DFT results

LDA gives HfSi5N8 [I-4] a crystallographic density D_x of 4.985 g cm⁻³, a mean nearest-neighbour (NN) spacing of 1.746 Å, an a of 6.627 Å, a unit-cell parameter c of 6.538 Å and a mean distance d_avg of the 4 nearest atoms from the Hf site of 1.970 Å.

rev-vdW-DF2 gives N2OBr [R-3m] a crystallographic density D_x of 3.604 g cm⁻³, a mean nearest-neighbour (NN) spacing of 1.969 Å, an a of 2.982 Å, a unit-cell parameter c of 44.49 Å and a mean distance d_avg of the 6 nearest atoms from the Br site of 2.982 Å.